First-principles data

| Compound | Space group | System | Functional | Shortest Sc–O bond length, q = 0 [Å] | Displacement of Sc from the lattice site in charge state 0 [Å] |
|---|---|---|---|---|---|
| YAG (Y3Al5O12) | Ia-3d | aluminum-site scandium, substitutional site 16a, coordination number 6 with O ligands, mean bond length at the site 1.92 Å | DFT-r2SCAN | 2.08 | 0.00 |